DFT results

ZnNi3Ta2 (P63/mmc), vanadium-on-tantalum substitution, 1 out of 12 by PBEsol → substitutional energy 0.39 eV
Hf3NbN4 (R-3m), (11-20) surface, 4.7 Å film by PBEsol → DOS within ~0.2 eV of EF 0.645 states/eV per atom
Ru2YCP (Cmcm) by HSE06 (remark: doubtful: it includes the strain energy of another functional's geometry) → E_f -0.85 eV/atom
Y3ZnGa2 (P-3m1) by PBEsol → compression modulus 72 GPa
Nb2S(100) (P4/nmm), d_slab = 6.7 Å by r²SCAN → DOS within ~0.2 eV of EF 0.976 states/eV per atom
Sn4AgPd(101) (P4/mmm), d_slab = 11.4 Å by rev-vdW-DF2 → vacuum work function 4.28 eV
CuNi, (001)-oriented slab, ca. 12 Å thick, outermost copper exchanged for silver by PBEsol → vacuum work function 4.92 eV
Cd2Zn2SSe3 (Amm2), neutral Cd vacancy, 32-atom cell, from the pure elements by PBEsol → formation enthalpy 3.19 eV
AgSbS(100) (Pnma), d_slab = 12.3 Å by mBEEF → electron affinity χ 4.39 eV
AuNb4(100) (C2/m), d_slab = 13.4 Å by HSE06 → calculated bandgap energy 0.00 eV
Ni5Pd4CoFe (Cm) by EAM (force field) → compression modulus 155 GPa
InTlB2O6 (R-3) by PBEsol → hole effective mass (harmonic mean over directions) 1.484 m₀, formation energy referenced to the R-3c phases of InBO3 and TlBO3 -1.052 meV atom⁻¹
In8PAs3Sb4 (R3m), neutral native phosphorus interstitial, calculated in a cell of 48 atoms by PBEsol (remark: doubtful: the moment doesn't fit the electron count, so bands are partly filled on this k-mesh) → net μ_spin per cell 0.560 Bohr magnetons, max. atomic spin moment ms 0.138 Bohr magnetons
Al6Ag2As3PTe4 (Fmm2) by HSE06 → E_f -0.54 eV/atom
tetragonal zircon VBiO4, calcium-on-bismuth substitution, 1 out of 6 by BLYP (remark: doubtful: it includes the strain energy of another functional's geometry) → substitutional energy -2.78 eV
SiO2 (Im-3m), Ag substituting for Si, 1 in 8 by HSE06 → calculated maximum bandgap in the neighbourhood of the Fermi energy 4.157 eV, net μ_spin per cell 1 Bohr magnetons, max. atomic spin moment ms 0.357 Bohr magnetons; vs expt.: undoped SiO2 (amorphous, fused silica): band gap 8.7 eV
Heusler InNi2Mg (Fm-3m), tin-on-magnesium substitution, 1 out of 8 by MS1 (remark: doubtful: it includes the strain energy of another functional's geometry) → substitutional energy 0.06 eV
W2NbZrN4(11-20) (P-6m2), d_slab = 7.3 Å by PBEsol → specific surface energy 2.14 J m-2
Sn4Cu3AgCa2 (C222), yttrium-on-calcium substitution, 1 out of 6 by r²SCAN → substitutional energy -0.30 eV
RhCo (P4mm), (110) surface, 5.5 Å film by PBEsol → net spin moment 1.13 μB per atom
ordered LaAs0.5Sb0.5(110) (P4/mmm), d_slab = 12.6 Å by HSE06 → DOS within ~0.2 eV of EF 0.035 states/eV per atom
W3TaS4Se4 (Cm) by rev-vdW-DF2 → DOS within ~0.4 eV of EF 0.274 states/eV per atom
Al2VO5 (Cmcm), (001) surface, 9.6 Å film by PBEsol → ionization energy 4.97 eV
CuAu5 (Cmmm) by SOGGA → calculated bandgap energy 0.00 eV